Calculated properties

formula, symmetry, system, theory, remark, result
tetragonal P42/nmc HfO₂ with Nd substituting 6.25% of the cation sites and charge-compensating vacancies on 1.56% of the O sites, -, "fully relaxed, single Hf₃₀Nd₂O₆₃ SQS", DFT-HSE06, "not checked against measurements; the tetragonal cell is distorted, and is tetragonal only on average", mean optical dielectric constant 4.41
"In-Ga-Zn oxide (amorphous, 3:1:1 metal atomic ratio)", -, "O atom (bonded to 3 In and 1 Zn; 3.89 Å from the defect) at interstitial H (charge +1; as a hydroxyl; nearest metals In at 2.6 Å, In at 2.7 Å, In at 2.8 Å, Ga at 2.8 Å and In at 3.0 Å)", DFT-r2SCAN, such values missed their lab check; a learned potential made the glass, ¹⁷O QCC (C_Q) 2.28 MHz; η_Q 0.37
gaseous SiH2(OSiH3), -, name: dihydrido(siloxo)silicon, B2GP-PLYP-D3(BJ)//ωB97X-D3(BJ), not checked against measurements, vertical IP 8.23 eV; IP_ad 6.99 eV; vertical electron affinity (VEA) 0.60 eV; adiabatic electron affinity (EA_a) 1.34 eV; anion VDE 2.16 eV
"methylated amorphous SiO2 (a model of SiOCH), with 2.8 Si-CH3 and 1.4 OH per nm²", -, "H2 adsorbed on a full inhibitor layer of HCOOH (bound by HCOOH + OH* → CHO2* + H2O; 1.4 per nm²), 1.45 nm² cell, gas at 10 Pa", transition-state theory on optB88-vdW//r2SCAN+rVV10, r2SCAN+rVV10 missed its lab check on layers' densities and losses; one patch of a glass that a learned potential made; the slab may have a lower form, "log10(equilibrium coverage) of the molecularly adsorbed species at 250 °C, as a fraction of sites and with reactions neglected -6.5"
a-Ta₂O₅ with a surface OH coverage of 4.7 per nm², -, "reaction O-H* + Ru(EtCp)2 → O-Ru(EtCp)* + EtCpH (Ru(EtCp)2 = bis(ethylcyclopentadienyl)ruthenium) at a full inhibitor layer of (dimethylamino)trimethylsilane (bound by SiMe3(NMe2) + H* → SiC3H9* + C2H7N; 3.9 per nm²), less one molecule per cell,, simulation cell cross-section 1.27 nm²", HSE06-D3(BJ)//r2SCAN+rVV10, not checked against measurements; crowded by its periodic images; one patch of a glass that a learned potential made; the slab has a lower form, activation energy E_a referenced to the adsorbed state 2.84 eV
the (122) twin boundary in MnP-type NiSi, -, -, RPBE, not checked against measurements, grain boundary energy 0.869 J/m^2
sinoite (Si₂N₂O), -, "(Vac_O–Vac_O) defect complex, lowest-energy structure taken separately for each charge", DFT-r2SCAN, not checked against measurements, "V_rel (q = 0) -18.0 Å3; dE_f/dε for biaxial strain in the (001) plane, tension positive, q = 0 427 meV/%; ∂E_form/∂ε for [100] uniaxial loading with free lateral relaxation, tensile strain positive, charge 0 317 meV/%"
"ABC-type thermal Al₃Sc ALD on Al/Sc-terminated Al₃Sc(111) (A = ScCl₃, B = Al(N(CH₃)₂)3, C = H₂)", -, "doses: 10 Pa for 2 s then 100 Pa for 10 s then 100 Pa for 10 s, with 5 s purges", a mean-field microkinetic model on r2SCAN+rVV10//rev-vdW-DF2 (worse than guessing on published processes), "this model missed its lab check; saturation is unsure, as dense layers rebuild the surface; no growth of Al3Sc, with solid AlN favoured; that may be false, as this functional puts deposition too far uphill", net growth per cycle (GPC) of Al at 300 °C 0.00 atoms/nm²; net growth per cycle (GPC) of Sc at 300 °C 0.00 atoms/nm²
gas-phase dissociation GeMe(NH2)2 → Ge(NH2)2 + CH3, -, -, r2SCAN-D4//ωB97X-D3(BJ), not checked against measurements, bond dissociation energy (BDE) at 0 K 1.01 eV
8 F atoms/nm² at the interface between CsCl-type RhAl(110) and CsCl-type RhAl(110), -, "listed in order from bottom to top, close-packed rows aligned in plane", r2SCAN + Landauer transport, this method missed its lab check on sharp joins of pure metals; an idealized interface; a lower structure may exist, areal resistance 5.01 fΩ m²; 1 − T̄ (T̄ = mean electron transmission probability) 67.5 %; G/A (Landauer) 0.1347 ×10¹⁵ S/m²
"the aqueous cleavage of the Si-Si bond of SiH-Si at a corner of a ten-atom cage cut from silicon and capped with H, as on a (111) face (a cluster model of silicon) by OH⁻", -, "3 further explicit waters, etchant at 1 mol/L, direct path with no adduct", LC-ωPBE-D3(BJ)/SMD//B3LYP-D4, this method missed its lab check; the change with temperature is unreliable, log10 of the Eyring rate constant per bond (s⁻¹) at 80 °C and 1 M etchant -0.2
clean Ru(0001) surface, -, "N atom (in C6H6N; bonded to H and C, and to Ru of the surface) of the adsorbed product of the step aniline → NHPh* + H* (aniline dissociates at a bond to H), adsorption density 0.99 nm⁻²", r2SCAN ΔSCF on r2SCAN+rVV10 geometries, not checked against measurements; the product may have lower forms, "core-level N 1s binding-energy shift (relative to N bonded to 2 H and C in gaseous aniline, after adding the adsorbate-free surface's work function) -2.79 eV; initial-state part of the N 1s shift (relative to N bonded to 2 H and C in gaseous aniline, after adding the adsorbate-free surface's work function) 0.73 eV; final-state (screening) part of the N 1s shift (relative to N bonded to 2 H and C in gaseous aniline, after adding the adsorbate-free surface's work function) -3.52 eV"
"N-substituted t-phase HfO₂ (space group P42/nmc), 6.25% of anion sites N, 3.12% of O sites vacant for charge compensation", -, fully relaxed Hf₃₂O₅₈N₄ supercell, r2SCAN+rVV10, "the tetragonal cell is distorted, and is tetragonal only on average", mean q_B(Hf) 2.71 e; mean q_B(O) -1.37 e; mean q_B(N) -1.80 e
gas-phase reaction TiCp(NMe2)3 + H2O → TiCp(NMe2)2(OH) + HNMe2, -, -, transition-state theory on CCSD(T)//PBE0-D3(BJ), not checked against measurements; the barrier from the reactants' complex may be much higher, log10 of the reaction frequency per molecule (s⁻¹) in 100 Pa of co-reactant at 200 °C -2.0; log10 of the reaction frequency per molecule (s⁻¹) in 100 Pa of co-reactant at 300 °C -1.4; log10 of the reaction frequency per molecule (s⁻¹) in 100 Pa of co-reactant at 400 °C -1.0
gas-phase reaction Ir(C2H4)2Cp → Ir(C2H4)2 + Cp, -, -, optB88-vdW//PBE0-D3(BJ), not checked against measurements, Δ_rH(298 K) 324.9 kJ mol⁻¹
amorphous In-Ga-Zn oxide (In:Ga:Zn = 2:2:1), -, "O atom (bonded to 1 In and 2 Ga; 3.37 Å from the defect) at interstitial H (charge +1; as a hydroxyl; nearest metals Zn at 2.4 Å, In at 2.6 Å, In at 2.7 Å, Zn at 2.8 Å and Ga at 2.9 Å)", LAK on r2SCAN geometries, such values missed their lab check; a learned potential made the glass, ¹⁷O QCC (C_Q) 5.24 MHz
Hf(CH3)2Cp2 adsorbed on Hf/N-terminated HfN(100), -, -, r2SCAN+rVV10//rev-vdW-DF2, the same calculation in rev-vdW-DF2 missed its lab check on binding energies; the program warned about an electronic state, harmonic Gibbs free energy of adsorption at 10 Pa and 200 °C 0.02 eV; harmonic Gibbs free energy of adsorption at 10 Pa and 300 °C 0.29 eV; harmonic Gibbs free energy of adsorption at 10 Pa and 400 °C 0.56 eV
isolated slab with 8 metal-atom layers built from bulk ferroelectric Pca21 Hf₀.₅Zr₀.₅O₂ in the (110) orientation, -, "polarized along c, alternating planes of hafnium and zirconium, 1 oxygen per 37 Å² of each face exchanged for 2 fluorine apiece", HSE06 on r2SCAN+rVV10 geometries, not checked against measurements, "specific surface energy (mean of both faces, relative to the crystal and free HF and H2O at 0 K) 0.25 J/m^2; total energy referenced to the monoclinic (P21/c) bulk crystal and isolated HF and H₂O at T = 0 K 140.1 meV per cation; parent-crystal ΔE vs. bulk monoclinic (P21/c) 67.1 meV per cation; E(products) − E(reactants) per O replaced by 2 F when the clean slab reacts with HF and liberates H₂O -3.068 eV; abs. face-to-face vacuum-level offset 0.01 eV; ionization energy shift with respect to the bare film (referenced to the bulk band edge, average of both faces) 2.29 eV"
NiSb₃, Im-3, -, DFT-r2SCAN, -, a-axis length 9.187 Å
(CH₃)₃CNH₂(a) → CH₃C(CH₂)(CH₃)NH₂(a) + H(a) on the Rh(111) facet, -, -, optB88-vdW//rev-vdW-DF2, the same calculation in rev-vdW-DF2 missed its lab check, "forward barrier E_a,fwd, referenced to the adsorbed reactant 0.75 eV; saddle-point energy with respect to the gaseous reactant -0.75 eV"
low-density amorphous InGaZnO₄ (5.53 g/cm³), -, "O atom (bonded to 1 In and 2 Ga; to 1 In and 3 Ga without the defect; 2.89 Å from the defect) at interstitial H (charge +1; as a hydroxyl; nearest metals Zn at 2.5 Å, Ga at 2.7 Å, In at 2.8 Å, Zn at 2.9 Å and Zn at 3.0 Å)", LAK on r2SCAN geometries, such values missed their lab check; a learned potential made the glass, ¹⁷O QCC (C_Q) 3.86 MHz
"Si0.5Ge0.5(100)-(2×1), with one H on each dimer atom", -, "Hf atom (bonded to H and 4 Br) of intact adsorbed HfBr4, coverage 0.82 per nm²", r2SCAN on r2SCAN+rVV10 geometries, "one random arrangement of the alloy; less sure, as electrons probably drifted into a level that the hole pulls down", "Bader charge on Hf in the core-hole state, including the charge of the hole 2.03 e; extra electrons in the adsorbate's Bader volumes with the core hole relative to the ground state (overestimate of charge transfer) 0.21"
monoclinic HfO₂, P2₁/c, "Na_Hf center, overall spin moment 3 μB when the defect charge is +2, 2 μB when it is +1", HISS, the spin is unsure; the same atoms are lower as another defect, "generalized coordinate change ΔQ, charge states +2/+1 3.57 amu^½ Å; maximum atomic displacement between charge states +2 and +1 0.18 Å"
GaN, -, "(Be_Ga–Vac_Ga) defect complex, ground-state configuration along the migration path", DFT-r2SCAN, the pair may not be bound; a rival form or path lies close; not checked against measurements, "lowest diagonal component of the elastic dipole tensor in its principal axes, for charge state -4 and a Fermi level at the valence band edge (positive if it swells the crystal) -5.0 eV; intermediate principal component of the defect elastic dipole in charge state -4, Fermi energy at the valence-band maximum, positive for a defect that expands the host -4.5 eV; P_1 in the -4 charge state for E_F = E_v (elastic dipole principal values ordered P_1 ≥ P_2 ≥ P_3, positive for dilatation of the crystal) 4.7 eV"